Simulation summary

With rev-vdW-DF2//r²SCAN+rVV10, we obtain for SiH4 adsorbed on bare monoclinic HfO2(001) (coverage 0.95 per nm², reacted: split into SiH3 (on Hf and O) and H (on Hf), 1 Si-H bond opened) (remark: not checked against measurements; the surface is metastable, as it has a lower form; other products may be lower) a reactive adsorption energy from the gas (negative if exothermic) of -1.61 eV. Calculations on an O atom (bonded to 1 H at 0.97 Å, 2 Hf at 2.17 to 2.27 Å and 1 Zn at 2.22 Å; bonded to the added H; 1.2 Å into the amorphous HfO2 from the interface) at an O vacancy with added H (charge +1; 0.4 Å into the amorphous HfO2 from the interface) in a stack of a-HfO2/a-In3GaZn2O8 stack with r²SCAN ΔSCF on HSE06 geometries (remark: atoms' shifts narrowly missed their lab check; one small model of the interface; atoms move off their sites; the passivant doesn't stay bonded at the defect; includes this model's interface dipole) yield an O 1s core-level shift with respect to the mean binding energy in the interior of a-In3GaZn2O8 without the defect of 1.31 eV. With ωB97M-V//ωB97X-D3(BJ), we obtain for the gas-phase dissociative electron attachment e⁻ + Al(NEt2)3 → Al(NEt2)2 + NEt2⁻ (remark: not checked against measurements) a thermochemical onset at 0 K of 3.43 eV. With r2SCAN, we obtain for P42/nmc-phase HfO2 with 6.25% La and 3.12% Si cation substitution, compensated by vacancies on 1.56% of the O sites (stress-free, one quasi-random Hf29La2SiO63 cell) (remark: not checked against measurements; the tetragonal cell is distorted, and is tetragonal only on average; the cell is held, and may deform if free) an average high-frequency dielectric constant ε∞ of 4.62.